Computed values

Within DFT (r2SCAN), the 11 non-hydroxyl O atoms (those within 4 Å of the defect) at interstitial H (charge +1; as a hydroxyl; nearest metals Ga at 2.4 Å, Zn at 2.5 Å, Zn at 2.7 Å, Zn at 2.7 Å and Zn at 3.2 Å) in amorphous InGaZnO4 of low density (4.75 g/cm³) (remark: not checked against measurements; a learned potential made the glass; without the cell's charged background, about 0.2 eV higher per unit of positive charge) is found to have a mean initial-state O 1s binding-energy shift (relative to the same atoms without the defect) of 0.26 eV.

Within B2GP-PLYP-D3(BJ)//ωB97X-D3(BJ), the gas-phase ion-pair formation e⁻ + RhFCl → RhCl⁺ + F⁻ + e⁻ (remark: not checked against measurements) is found to have a thermochemical threshold energy at 0 K of 9.59 eV.

an anatase TiO2 supercell of 8 formula units with 2 Ti replaced by Y and 2 Li added interstitially (lowest in energy of the arrangements tried, cell shape and volume relaxed) was studied in DFT (LDA) (remark: the same calculation in r2SCAN+rVV10 missed its lab check; the anatase cell is partly reconstructed; these methods wrongly put other TiO2 phases below rutile), where its energy relative to the rutile phase equals -74.4 meV per formula unit.

Within B3LYP-D4/C-PCM, the intermediate in the aqueous cleavage of the Zn-O bond of Zn(OH)(H2O)2-OIn(OH)2(H2O) (a cluster model of an oxide of In, Ga, Zn or Sn, such as IGZO or ITO) by HF (3 further explicit waters, etchant at 1 mol/L, a path on which the metal first binds the new group; at this point: with the bond whole and a new group other than water on the metal) is found to have a Zn-O distance (bond to the leaving group) of 2.001 Å, a Zn-F distance (new bond) of 1.917 Å and an angle between the new bond and the bond to the leaving group of 112 degrees.

Al(CH2CHCH2)I2* → AlI2* + CH2CHCH2* on Al/Ir-terminated IrAl(110) was studied in optB88-vdW//rev-vdW-DF2 (remark: this method puts whole depositions too far uphill), where its reaction energy (each species adsorbed separately) equals 0.03 eV.

Within DFT (r2SCAN), interstitial H in a stack of amorphous HfO2 between TaN(001) electrodes with 4.8 more O per nm² (9.6 Å from the electrode's outer plane at interface 1, in the amorphous HfO2, 8.0×10¹³ per cm²) (remark: one site in one model; includes a wider rearrangement of the stack; only one void was searched; not checked against measurements) is found to have a formation energy at the electrode's Fermi level (against H2 molecules) of -0.23 eV.

the reaction RuH2(PF3)4(g) + 1/4 (CH3)3CNH2(g) → Ru(s) + 4 PF3(g) + CH4(g) + 1/4 NH3(g) was studied in CCSD(T) with measured sublimation enthalpies, where its reaction enthalpy at 298 K equals 1.72 eV.

Within DFT (LDA), an antiparallel bilayer of GaS in AbbA CbbC stacking (stacking listed bottom to top, anions in uppercase) (remark: not checked against measurements) is found to have an energy relative to AbbA BaaB stacking of 3.20 meV per unit cell, an interlayer spacing between the facing atomic planes of 2.993 Å, an interlayer shear mode of rigid layers of 16.9 cm-1 and an interlayer breathing mode of rigid layers of 27.9 cm-1.